First-principles data

formula; symmetry; case; theory; remark; surface energy γ [J/m^2]
MgHg2Zn2Te5; I-4m2; (100) surface, 6.7 Å film; PBEsol+D3; doubtful: it includes the strain energy of another functional's geometry; 0.5
YbIn3; Pm-3m; (111) surface, 10.5 Å film; PBEsol; -; 0.8
Hf₂ZrNbN₄(100) slab; I4̄m2, #119; t_film = 9.0 Å; r2SCAN; -; 1.6
zinc metasilicate ilmenite(112̄0) slab; -; t_film = 4.8 Å; PET-MAD-S 1.6 (machine-learned potential); -; 1.3
LaPTe(010) slab; Pnma, #62; t_film = 6.0 Å; r2SCAN; -; 0.9
PdNiGeSi(100) slab; Pmn2₁, #31; t_film = 8.3 Å; r2SCAN; -; 1.4
TiPdZn₂(110) slab; F4̄3m, #216; t_film = 8.6 Å; PBEsol; -; 1.7
ordered Hf₀.₅Ti₀.₅N(101̄0) slab; P3̄m1, #164; t_film = 8.9 Å; LDA; doubtful: it includes the strain energy of another functional's geometry; 3.2